DFT results

| formula | symmetry | theory | remark | calculated band gap [eV] | experiment |
|---|---|---|---|---|---|
| In3ClF2 | P4/nmm | hybrid DFT (HSE06) | - | 0.95 | - |
| ordered Mg0.6Zn0.4InNS | Pmc2_1 | hybrid DFT (HSE06) | - | 1.52 | - |
| Hf6CoGe2 | P-62m | DFT (r2SCAN) | - | 0.00 | - |
| ScTi3V4Mo4B8C4 | Amm2 | DFT (PBEsol) | - | 0.00 | - |
| Hf3Ga | Pm-3m | DFT (r2SCAN) | - | 0.00 | - |
| NaB7C2 | P4/mmm | hybrid DFT (HSE06) | - | 0.86 | - |
| Ba(BF4)2 (barium tetrafluoroborate) | P-4n2 | hybrid DFT (HSE06) | - | 10.06 | - |
| beta-silicon nitride | - | hybrid DFT (HSE06) | - | 5.78 | Si3N4 (amorphous): band gap 5.0 eV (approximate value) |
| BeIn4Ga2F8 | I-4m2 | hybrid DFT (HSE06) | - | 1.88 | - |
| Mg(BF4)2 (magnesium tetrafluoroborate) | P4/nnc | GW (G₀W₀@r2SCAN) | - | 13.71 | - |
| Zn2MnO3 | Cmc2_1 | hybrid DFT (HSE06) | - | 1.99 | - |
| PaHfN2 | P4/mmm | DFT (r2SCAN) | - | 0.00 | - |
| Ba2CdSiF2 | P6_3/mmc | hybrid DFT (HSE06) | - | 0.89 | - |
| HoCoNi2Be2 | Cmmm | DFT (r2SCAN) | 4f levels left out | 0.00 | - |
| YCuIn | P-62m | DFT (r2SCAN) | - | 0.00 | - |
| Ti2GaN | P4/nmm | DFT (r2SCAN) | - | 0.00 | - |